Calculated properties

With r2SCAN, we obtain for IrEuGe2 (space group R-3m) a calculated band gap of 0.0 eV. With HISS, we obtain for Cd3SnSe2Te2 (space group R3m) a calculated band gap of 0.0 eV.